HSE predicts that the (0 1 0) surface of Pb2HgS2I2 (space group C2/m) (4.4 Å thick) has a mean distance to the closest neighbouring atom of 2.641 Å, a film thickness t from the outermost nuclear positions of 2.941 Å and a shortest interatomic distance d_min of 2.373 Å. r²SCAN predicts that the (0 0 1) surface of Zr5Te4 (space group I4/m) (5.7 Å thick) has a mean distance to the closest neighbouring atom of 2.865 Å, a film thickness t from the outermost nuclear positions of 4.302 Å and a shortest interatomic distance d_min of 2.845 Å. HSE predicts that the (0 1 0) surface of Mg2HfO4 (space group C2/m) (8.2 Å thick) has a mean distance to the closest neighbouring atom of 1.937 Å, a film thickness t from the outermost nuclear positions of 6.916 Å and a shortest interatomic distance d_min of 1.875 Å. r²SCAN gives the (11-20) surface of Ti3MoC3N (space group R3m) (4.5 Å thick) a mean distance to the closest neighbouring atom of 2.055 Å, a film thickness t from the outermost nuclear positions of 3.179 Å and a shortest interatomic distance d_min of 1.999 Å. HSE predicts that the (0 1 0) surface of ordered InP0.5Sb0.5 (space group Cm) (4.4 Å thick) has a mean distance to the closest neighbouring atom of 2.570 Å, a film thickness t from the outermost nuclear positions of 3.346 Å and a shortest interatomic distance d_min of 2.486 Å. GGA-PBEsol gives the (0 1 0) surface of V4Ni2P3 (space group Amm2) (10.5 Å thick) a mean distance to the closest neighbouring atom of 2.288 Å, a film thickness t from the outermost nuclear positions of 8.998 Å and a shortest interatomic distance d_min of 2.180 Å. r²SCAN predicts that the (1 1 0) surface of Ta3In (space group P4/mmm) (9.6 Å thick) has a mean distance to the closest neighbouring atom of 2.789 Å, a film thickness t from the outermost nuclear positions of 8.119 Å and a shortest interatomic distance d_min of 2.689 Å. GGA-PBEsol gives the (11-20) surface of GdZnPO (space group R-3m) (5.8 Å film) a mean distance to the closest neighbouring atom of 2.270 Å, a film thickness t from the outermost nuclear positions of 4.271 Å and a shortest interatomic distance d_min of 2.165 Å.